Simulation summary

free film of brookite (Pbca) TiO2, with water at a chemical potential of -1.5 eV from a free molecule's energy at 0 K, from bulk and surface energies alone by r2SCAN on r2SCAN+rVV10 geometries (remark: the same calculation in r2SCAN+rVV10 missed its lab check; probably wrong, as the bulk phases come out in the wrong order) -> thickness above which it is more stable than the rutile (P42/mnm) phase (at that phase's density) 3.8 nm